Ti<sub>3</sub>N<sub>2</sub> in Fddd, #70 by r2SCAN meta-GGA => energy of formation -1.67 eV per atom